r²SCAN+rVV10 gives the etch step (*O)3SiF + H2O(g) → (*O)2SiF(OH) + *OH (H2O breaking the Si-O back bond) on hydroxylated α-cristobalite SiO2(101) with 4.9 single silanols per nm² (1.63 nm² surface cell) an atomic charge of the reacting Si atom at the transition state from Bader analysis of 3.36 e and an atomic charge of the reacting H atom at the transition state from Bader analysis of 0.66 e.